Ir diffusion by exchange with a vacancy in RhSi (Pnma) (Rh sublattice, paired with V_Rh, lattice parameters b < a < c) was studied in PBEsol on r2SCAN geometries (remark: the same calculation in r2SCAN missed its lab check), where its activation energy of diffusion at a fixed vacancy concentration equals 2.89 eV. One impact of a neutral 50 eV Ar atom on fluorinated monoclinic HfO2(-111) with 18.3 F per nm², after 4.6 exchanges per nm² of O for 2 F (normal impact, in-plane distance from the aim point 0.85 Å for F (depth 2.1 Å) and 1.61 Å for Hf (depth 2.9 Å), sample at 0 K, depths referenced to the topmost host atom, negative outward) was studied in r2SCAN molecular dynamics (remark: one trajectory, not a mean), where its r(projectile–nearest atom) at t = 25.7 fs equals 1.49 Å, its r(projectile–nearest atom) at t = 26.7 fs equals 1.50 Å, its r(projectile–nearest atom) at t = 48.5 fs equals 1.99 Å, its r(projectile–nearest atom) at t = 89 fs equals 2.08 Å, its r(projectile–nearest atom) at t = 202.4 fs equals 2.96 Å and its r(projectile–nearest atom) at t = 274.3 fs equals 3.46 Å. Within ωB97X-D3(BJ), the gas-phase oxidative addition Ir(hfac)(CO)2 + H2O → IrH(hfac)(OH)(CO)2 (hfac: hexafluoroacetylacetonate) is found to have a Hirshfeld atomic charge on iridium in reactant 1 of 0.10 e, an O–H bond length (reacting bond, second reactant) of 0.96 Å, a Mayer bond order in reactant 2 of the O–H bond involved in the reaction of 1.00 and a Hirshfeld charge on O in the second reactant of -0.33 e. Within r2SCAN molecular dynamics, one impact of a neutral 8 eV He atom on pristine W(100) (normal incidence, impact parameters 1.87 Å to top-layer W and 0.60 Å to W at depth 1.5 Å, slab at 0 K, depth measured from the topmost host atom, positive inward) (remark: one trajectory, not a mean) is found to have a depth of the projectile at t = 21.7 fs of 0.38 Å, a depth of the projectile at t = 27.3 fs of 0.32 Å, a depth of the projectile at t = 37.7 fs of -0.44 Å, a depth of the projectile at t = 45.8 fs of -1.54 Å, a depth of the projectile at t = 49.5 fs of -2.12 Å and a depth of the projectile at t = 56.5 fs of -3.29 Å. Within r²SCAN, (100) cleavage through a layer of substitutional Pt on Mo sites in Mo (Im-3m) (2.52 Pt atoms/nm² (1 per 4 primitive surface cells), charge-neutral supercell, cleaved between atomic layers 1.58 Å apart) (remark: not checked against measurements; r2SCAN probably overstates the clean faces' magnetism) is found to have a relaxed cleavage energy (sum over both faces) of 5.91 J/m². Within r2SCAN+rVV10, the reaction O-H* + GaMe3 → O-GaMe2* + CH4 (first ligand exchange) on hydroxylated α-Al2O3(0001) with 5.1 terminal and 5.1 bridging OH per nm² (simulation cell of area 1.37 nm²) (remark: charges from the smooth valence density) is found to have a QTAIM charge on the reacting H atom at the transition state of 0.46 e, a QTAIM charge on the reacting Ga atom at the transition state of 1.36 e and a QTAIM charge on the reacting C atom at the transition state of -0.57 e. Within DD-PBE0 on HSE06 geometries, the La_Zr-W_Hf complex in ordered Hf0.5Zr0.5O2 (Pc) (polar orthorhombic phase, Hf and Zr in alternate (001) planes, charge -2, spin 3/2, about C1 symmetry, nucleus: O with 1 Hf at 2.03 Å and 2 Zr at 2.04 to 2.15 Å, 2.85 Å from the atom with the most spin) (remark: the sign means little, as η is near 1) is found to have a ¹⁷O quadrupole coupling constant of 0.88 MHz. Within r2SCAN with a full core hole, an O atom (neighbours In at 2.02 Å (which has 6 O), In at 2.07 Å (5 O), In at 2.14 Å (6 O)) in amorphous In-Ga-O with In:Ga = 2:1 (melt-quench model no. 2, without defects, 1 eV smearing, energy calibration from the experimental ZnO peak position) (remark: such values missed their lab check; a learned potential made the glass) is found to have an O K-edge absorption threshold (taken at a cross-section of 0.25 Mb) of 531.41 eV, an O K-edge absorption centroid position in the 528–548 eV window of 538.47 eV, a position of the 1st of 3 absorption peaks at the O K edge of 532.7 eV, a photon energy of O K-edge absorption peak 2 of 3 of 537.0 eV and a hν at O K-edge XAS peak 3 of 3 of 540.4 eV.